Simulation summary

r2SCAN+rVV10 run on (0001) surface of LaF3, ligand transfer F* + Ga(CH3)3 → CH3* + GaF(CH3)2, which hands CH3 to a top La atom (originally bonded to 9 F), simulation cell with a 1.33 nm² cross-section parallel to the surface (remark: the ligand ends on another atom) finished: ZPVE correction to ΔE_rxn (separated products relative to separated reactants) = -0.02 eV
r2SCAN+rVV10 run on amorphous SiO2 with 4.1 OH per nm², reaction O-H* + O-Cu(hfac)* → (O)2Cu* + Hhfac (later ligand exchange; following O-H* + Cu(hfac)2 → O-Cu(hfac)* + Hhfac; the grafted Cu is bonded to one O and one OH of the surface), 1.45 nm² cell (remark: may be largely strain; one patch of a glass that a learned potential made) finished: change in the reaction energy on including ZPE, with the products fully separated = 0.00 eV
r2SCAN+rVV10 run on otherwise clean AlN(11-20), reaction H2O(g) + C2H5* → OH* + C2H6(g) (exchange with a surface group; the molecule's H atom bonds to the surface group's C atom, and the rest of the molecule stays on the surface) at a surface Al atom, a neighbouring N bears H, 1.07 nm² cell finished: ZPE contribution to ΔE_rxn (separated products relative to separated reactants) = 0.10 eV
r2SCAN+rVV10 run on clean (2×1)-reconstructed Si0.75Ge0.25(001) under −1.0% epitaxial strain, matched to Si, reaction Sn (adatom) + Si (top layer) → Sn (top layer) + Si (adatom) (an adatom's exchange into the top layer), cell cross-section 2.36 nm² parallel to the surface (remark: one random arrangement of the alloy) finished: zero-point vibrational energy (ZPVE) correction to the reaction energy = -0.01 eV
r2SCAN+rVV10 run on clean rutile-type SnO2(110), etch step *Sn + *OH + HBr(g) → *Sn-Br + H2O(g) (HBr turning OH into H2O; once the site has reacted with 1 HBr), computational cell spanning 1.29 nm² in the surface plane (remark: sensitive to the slab's thickness) finished: ΔE_ZPE (separated reactants → separated products) = 0.05 eV
r2SCAN+rVV10 run on otherwise bare Ge(001)-(2×1), reaction B(C2H5)2* → BC2H5* + H* + C2H4(g) (β-hydride elimination; the group's β H atom goes to a surface Ge atom that is three or more bonds from its site) at the two atoms of one dimer (Ge-B(C2H5)2 and Ge-H), cell cross-section 2.56 nm² parallel to the surface finished: change in the reaction energy on including ZPE, with the products fully separated = -0.23 eV
r2SCAN+rVV10 run on HfSiO4 with an amorphous structure, reaction Si-O + HCl → Si-Cl + H-O of one molecule with one Si-O bond, at one 1.57 Å bond chosen for a low-energy saddle point, where the Si under attack has 4 O neighbours and the leaving O has 1 Si and 1 Hf, its other bond lying at 163° to this one (remark: a learned potential made the glass; other bonds change too; the molecule splits at another bond first; the attacked bond doesn't fully break) finished: zero-point vibrational energy correction to the reaction energy (isolated molecule and bare glass as reactants) = 0.16 eV
r2SCAN+rVV10 run on Ga2O3 with an amorphous structure, reaction Ga-O + H2S → Ga-SH + H-O of one molecule with one Ga-O bond, attack at the Ga of one GaO4 unit, 1.88 Å bond taken as typical, leaving O shared by 3 Ga at 123° and 136° to this bond (remark: a learned potential made the glass; other bonds change too; the molecule falls apart with no barrier; includes a lasting rearrangement of the glass) finished: zero-point vibrational energy correction to the reaction energy (isolated molecule and bare glass as reactants) = 0.20 eV
r2SCAN+rVV10 run on Cl-terminated Si(100)-(2×1) (one Cl per dimer atom), etch step (*Si)2(*SiCl)SnCl → the surface without it + SnCl2(g) (SnCl2 leaving, with its neighbour's Cl; Sn in place of the reacting Si atom), computational cell spanning 1.18 nm² in the surface plane (remark: for the first to leave a perfect terrace; other bonds change too) finished: zero-point energy change of reaction, to the separated products = -0.11 eV
r2SCAN+rVV10 run on bixbyite-structure In2O3(111) fluorinated to 3.4 F per nm², ligand transfer F* + Ga(NMe2)3 → NMe2* + GaF(NMe2)2, which hands NMe2 to a top In atom (originally bonded to 3 O and 3 F), simulation cell with a 1.78 nm² cross-section parallel to the surface (remark: its electronic state is in doubt; the product has a lower form) finished: ZPVE correction to ΔE_rxn (separated products relative to separated reactants) = 0.00 eV
r2SCAN+rVV10 run on hydroxylated m-HfO2(-111) with 2.3 terminal and 2.3 bridging OH groups per nm², reaction O-Hf(C5H5)(NMe2)2* + O → O-HfO(C5H5)(NMe2)* + NMe2 (ligand's substitution by a radical; following O-H* + HfCp(NMe2)3 → O-Hf(C5H5)(NMe2)2* + HNMe2; the grafted Hf is bonded to two O of the surface), cell cross-section 1.31 nm² parallel to the surface (remark: other bonds change too) finished: ZPE(separated products) − ZPE(separated reactants) = -0.09 eV
r2SCAN+rVV10 run on Ta3N5 with an amorphous structure, reaction Ta-N + HCl → Ta-Cl + H-N of one molecule with one Ta-N bond, one typical site: 2.04 Å bond, attacked Ta with 5 N neighbors, leaving N with 4 Ta neighbors, angles to the bond 97°, 98° and 140° (remark: a learned potential made the glass; other bonds change too; the molecule splits at another bond first; the attacked bond doesn't fully break) finished: zero-point vibrational energy correction to the reaction energy (isolated molecule and bare glass as reactants) = 0.15 eV
r2SCAN+rVV10 run on Y2O3 with an amorphous structure, reaction Y-O + HCl → Y-Cl + H-O of one molecule with one Y-O bond, one typical site: 2.16 Å bond, attacked Y with 5 O neighbors, leaving O with 4 Y neighbors, angles to the bond 103°, 116° and 137° (remark: a learned potential made the glass; other bonds change too; the molecule falls apart with no barrier; the attacked bond doesn't fully break; includes a lasting rearrangement of the glass) finished: zero-point vibrational energy correction to the reaction energy (isolated molecule and bare glass as reactants) = 0.17 eV
r2SCAN+rVV10 run on As2Se3 with an amorphous structure, reaction Se-Se + HF → Se-F + H-Se of one molecule with one Se-Se bond, reacting bond 2.35 Å long, chosen for a low transition-state energy, attacked atom Se bonded to 1 Se and 1 As, leaving atom Se bonded to 1 Se and 1 As, angle 92° to the bond (remark: a learned potential made the glass; the attacked bond doesn't fully break) finished: zero-point vibrational energy correction to the reaction energy (isolated molecule and bare glass as reactants) = -0.01 eV